Computed values

compound & space group & case & functional & remark & result \\
\hline
RhCoAl2(110) surface & P4/mmm & 4.2 Å film & DFT-PBE & - & average DOS within approximately ±0.2 eV of the Fermi level 0.980 states/eV per atom; spin polarisation near the Fermi level -41.88 %; largest atomic spin magnetic moment 0.893 μB \\
YNi2Si2 & I4/mmm & (100) surface, 7.9 Å film & LDA (VWN) & doubtful: it includes the strain energy of another functional's geometry & surface energy 2.1 J m⁻² \\
TaVWSi6 & I4mm & - & DFT-PBEsol & - & average volume per atom 13 Å³/atom \\
ScAg2 & I4/mmm & - & DFT (LDA) & - & average DOS within approximately ±0.4 eV of the Fermi level 0.444 states/eV per atom \\
antiferrodistortive SrTiO3 & - & Ta_Ti defect, 1 in 8 & r²SCAN+rVV10 & doubtful: it includes the strain energy of another functional's geometry & substitution energy E_sub 0.7 eV \\
PtTe & R-3m & - & DFT-r2SCAN & - & average DOS within approximately ±0.4 eV of the Fermi level 0.430 states/eV per atom \\
V2CoNi3Sn2 & Pn-3m & - & DFT-PBE & - & crystal density 8.662 g/cm^3; average nearest-neighbor distance ⟨d_NN⟩ 2.615 Å; unit-cell edge length a 6.038 Å; mean Co–neighbor distance (8 nearest neighbors) 2.615 Å; mean Ni–neighbor distance (8 nearest neighbors) 2.615 Å \\
AgAl3 & Cmmm & In_Al defect (next to 4 Ag and 8 Al), 1 in 24 & BLYP & - & average DOS within approximately ±0.4 eV of the Fermi level 0.334 states/eV per atom \\
CdHgS2(100) surface & Pca21 & 7.2 Å film & r²SCAN+D3(BJ) & doubtful: it includes the strain energy of another functional's geometry & surface energy 0.4 J m⁻² \\
SnGeSi6 & P-42m & - & DFT-PBE & - & unit-cell edge length a 5.645 Å; unit-cell parameter c 5.653 Å \\
Sb4SSe2Te3 & Cm & ultrathin sheet, 3 layers & r²SCAN+D3(BJ) & - & average nearest-neighbor distance ⟨d_NN⟩ 2.880 Å; geometric thickness (center to center of the outermost atoms) 27.02 Å; avg. interlayer spacing 9.994 Å \\
InGa3Se4 & P3m1 & - & B3LYP & - & theoretical largest gap near E_F 1.718 eV; theoretical HOMO-LUMO energy gap ΔE_HL 1.718 eV \\
Pb3HgSeTe3(010) surface & Amm2 & 6.1 Å film & DFT-PBE & - & electron affinity 3.8 eV \\
BaFI & - & ultrathin sheet & PBE+D3(BJ) & - & electron affinity 2.5 eV \\
Zn3CdO4 & P-43m & - & DFT-PBE & - & G_H 32.86 GPa; Young's modulus E in the Hill approximation 90.23 GPa; ω_max(Γ) of the simulation cell 491.5 cm^-1; mixing energy relative to ZnO and CdO in the F-43m structure 22.52 meV per atom \\
HfNbO4(100) surface & Pmmn & 7.1 Å film & PET-OMat-S (machine-learned potential) & - & surface energy 0.8 J m⁻² \\